the reaction MoF5* → MoF4* + F* on Mo(110) precovered with 10.7 CO per nm², 1.12 nm² cell / harmonic transition-state theory on optB88-vdW//rev-vdW-DF2 (remark: the same calculation in rev-vdW-DF2 missed its lab check on clean surfaces' barriers; any barrier to entering the layer is left out; may be too fast, as any rise to the separated fragments isn't counted) / base-10 logarithm of the reaction probability per incident gas molecule at 300 °C, if not blocked by the layer 0.0
wurtzite OZn, (Ga_Zn–Va_O) defect complex, net spin 0 μB at charge +3 and 1 μB at charge +2, in a metastable form at charge +3 / HISS (remark: one charge is never the lowest (negative U); the pair isn't bound at some charges; such values missed their lab check) / relaxation energy in charge state +3, from the equilibrium geometry of charge state +2 1.45 eV / Huang–Rhys factor S for relaxation in charge state +3 from the geometry of charge state +2 75 / ħω_eff, charge state q = +3, along the +3/+2 configuration coordinate 17 meV / ħω_eff, charge state q = +2, along the +3/+2 configuration coordinate 21 meV
diffusion of the pair of substitutional Ni and a vacancy on Ru sites in bulk CsCl-type RuAl / RPBE (remark: not checked against measurements) / diffusion barrier 2.01 eV
bare monoclinic HfO2(-111), reaction ZrCp(NMe2)3 → Zr(C5H5)(NMe2)2* + NMe2* (dissociative adsorption), 1.31 nm² cell / r²SCAN+rVV10 / QTAIM (Bader) charge of the reacting Hf atom at the transition state 2.71 e / QTAIM (Bader) charge of the reacting O atom at the transition state -1.33 e / QTAIM (Bader) charge of the reacting Zr atom at the transition state 2.36 e / QTAIM (Bader) charge of the reacting N atom at the transition state -1.18 e
the reaction CH3N(CH3)CH2CHN(CH3)CH3* → CH3N(CH3)CHCH2* + N(CH3)2* on Al-terminated NiAl(100) / optB88-vdW//rev-vdW-DF2 (remark: not checked against measurements) / reaction energy with each species adsorbed separately -1.55 eV
splitting of surface-bound SiCl2I2 into surface-bound SiClI2 and one chlorine adatom on the nickel/silicon-terminated (010) face of NiSi (b the shortest axis, c the longest) / harmonic transition-state theory on rev-vdW-DF2 (remark: this method missed its lab check on barriers; the path may rise further; only an estimate, as no saddle converged) / lg(k_fwd/s⁻¹) at 200 °C 10.3 / lg(k_fwd/s⁻¹) at 300 °C 10.6 / lg(k_fwd/s⁻¹) at 400 °C 10.8 / common logarithm of the rate constant of the back reaction in s⁻¹ per site, at 300 °C and unit coverages -1.0 / reactive sticking coefficient at 300 °C (log10) 0.0
α-cristobalite SiO2(101) surface with 4.9 single silanol groups per nm², Hf atom (in a molecule with no bond to the surface; bonded to 12 C) of intact adsorbed HfCp2Me2, coverage 0.61 per nm² / PBEsol ΔSCF on r²SCAN+rVV10 geometries (remark: not checked against measurements; less sure for a transition metal in a compound) / core-level Hf 4f7/2 binding-energy shift (relative to Hf bonded to 12 C in gaseous HfCp2Me2) -0.25 eV
a regular Al-O bond near the interface of Al2O3 on Si(001), 1.8 Å into the amorphous Al2O3 from interface 1, the upper (001) face of Si against Al2O3, total charge 0, reaction: Al-O + H2O → Al-OH + H-O / r²SCAN (remark: one path at one site in one model; an end point may not be fully relaxed; the path dips below its start; not checked against measurements) / energy of reaction (final minus initial state) -0.43 eV
initially bare Cu(111), then modified (added H: 13.7 per nm²), recoil ejection of H from the surface, kick along the outward normal to the H atom, which has 3 H-Cu bonds to the surface and is outermost, 0.66 nm² cell at 0 K, one trajectory after a recoil of 2.76 eV / r²SCAN molecular dynamics / local magnetic moment in the atomic spheres of the H at 2.42 fs 0.00 μ_B / local magnetic moment in the atomic spheres of the H at 5.38 fs 0.00 μ_B / local magnetic moment in the atomic spheres of the H at 9.9 fs 0.30 μ_B / local magnetic moment in the atomic spheres of the H at 15.62 fs 0.35 μ_B
the reaction HI* → H* + I* on Co/Si-terminated CoSi(100) precovered with 6.0 I per nm², 1.17 nm² cell / r²SCAN+rVV10//rev-vdW-DF2 (remark: not checked against measurements; the slab's lower magnetic state isn't used) / reaction energy with each species adsorbed separately -0.17 eV
tetragonal polymorph of ZrO2 (P42/nmc) with 3.12% of its cation sites taken by Ge and 3.12% by Sn, stress-free, one quasi-random Zr30GeSnO64 cell / HSE (remark: the same calculation in r2SCAN+rVV10 missed its lab check) / average clamped static dielectric constant 48.6 / lowest eigenvalue of the clamped static dielectric tensor 18.6 / middle eigenvalue of the static dielectric tensor at fixed strain 61.2 / maximum principal static dielectric constant, strain-clamped 66.1
calcium- and niobium-codoped wurtzite GaN, with 25% and 12.5% of cation sites occupied, respectively, stress-free, one quasi-random Ga30Ca12Nb6N48 cell, single domain / DFT-LDA (remark: not checked against measurements) / C11 208 GPa / C12 102 GPa / C13 89 GPa / C33 163 GPa / C44 44 GPa
cubic NW [Pm-3m], La_i diffusion / r²SCAN (remark: not checked against measurements; a lower resting form isn't counted; a structure wasn't relaxed in its final electronic state; a lower path may be missing) / activation energy for migration in three dimensions 5.78 eV / formation energy of the highest transition state for La migration, referenced to bulk La 9.50 eV
c-Si, (S_Si–Cl_i) defect complex, in its lowest form at each charge / r²SCAN / lowest eigenvalue of the elastic dipole tensor in charge state 0 (positive for lattice expansion) 4.7 eV / middle principal value of the elastic dipole tensor P_ij at q = 0 (positive = expands the crystal) 8.8 eV / P_1 in the 0 charge state (elastic dipole principal values ordered P_1 ≥ P_2 ≥ P_3, positive for dilatation of the crystal) 24.9 eV
otherwise clean Si0.5Ge0.5(001)-(2×1) coherently strained to Si (−2.0% strain), reaction SiCl2* → SiCl* + Cl* (decomposition of an adsorbed fragment; the group's Cl moves to a surface Si atom that is two bonds from its site) bridging the two atoms of one dimer (Si and Si), 2.36 nm² cell / rev-vdW-DF2//r²SCAN+rVV10 (remark: r2SCAN+rVV10 missed its lab check on barriers; may be too high, as neighbouring dimers tilt alike at a saddle; one random arrangement of the alloy) / reaction barrier 0.35 eV / ΔE‡_rev 0.49 eV
reaction Rh(C2H4)2(acac)* → Rh(CH3C(O)CHC(CH2)O)(C2H4)2* + H* on Rh(111) precovered with 10.2 Si per nm², 1.57 nm² cell, acac: acetylacetonate / harmonic transition-state theory on RPBE//rev-vdW-DF2 (remark: the surface itself rearranges; a bond is so stretched that an adsorbate may be little more than its pieces; an adsorbed state may be short-lived; may be too fast, as any rise to the separated fragments isn't counted) / lg(k_fwd/s⁻¹) at 200 °C 1.9 / lg(k_fwd/s⁻¹) at 300 °C 3.8 / lg(k_fwd/s⁻¹) at 400 °C 5.2